Calculated properties

| crystal | symmetry | functional | result | experimental value |
|---|---|---|---|---|
| monoclinic Zn₂ZrGeN₄ | Pc, monoclinic | DFT-r2SCAN | density 6.14 g/cc; ΔE vs. competing phases 28 meV per atom; cohesive energy per atom 4.66 eV per atom | - |
| Ca2NiAg | C2/m | DFT-r2SCAN | density 4.01 g/cc; ΔE vs. competing phases 23 meV per atom; cohesive energy per atom 3.11 eV per atom; density of states at the Fermi level 0.64 per eV per atom | - |
| monoclinic Ti₂Ni₃As₄ | C2/m, monoclinic | r2SCAN+rVV10 | density 6.94 g/cc; ΔE vs. competing phases 65 meV per atom; cohesive energy per atom 4.71 eV per atom; density of states at the Fermi level 0.55 per eV per atom | - |
| monoclinic Cd₃TeO₅ | P2₁, monoclinic | r2SCAN+rVV10 | density 7.35 g/cc; ΔE vs. competing phases 59 meV per atom; cohesive energy per atom 3.56 eV per atom | - |
| orthorhombic cesium tin bromide | - | DFT-r2SCAN | density 4.17 g/cc; ΔE vs. competing phases -7 meV per atom; cohesive energy per atom 2.95 eV per atom | - |
| orthorhombic SrScCoRuAg | Pmc2₁, orthorhombic | DFT-r2SCAN | density 6.39 g/cc; ΔE vs. competing phases 358 meV per atom; cohesive energy per atom 3.92 eV per atom; density of states at the Fermi level 0.29 per eV per atom | - |
| monoclinic TiIr₃O₈ | P2, monoclinic | DFT-r2SCAN | density 9.92 g/cc; ΔE vs. competing phases 105 meV per atom; cohesive energy per atom 5.50 eV per atom; density of states at the Fermi level 0.28 per eV per atom | - |
| hexagonal nickel(II) oxide | P6₃/mmc, hexagonal | r2SCAN+U | density 6.74 g/cc; ΔE vs. competing phases 41 meV per atom | NiO (Fm-3m): density 6.79 g/cm³ (298 K) |